First-principles data

HSE06-D3(BJ) on r2SCAN+rVV10 geometries run on a bilayer of HfSSe (S-Hf-Se from the bottom) on SnS2 midway between AbC AcB and AbC BaC stacking, sites lettered from the bottom, anions in capitals, strained to a common lattice (remark: not checked against measurements; sensitive to the layer spacing, which this method didn't relax) finished: E_tot − E_tot(AbC AcB stacking) = 13.84 meV per unit cell